DFT results

- orthorhombic BiF3 (010), 3.6 Å thin film: HSE06@PBE calculated direct band gap 5.742 eV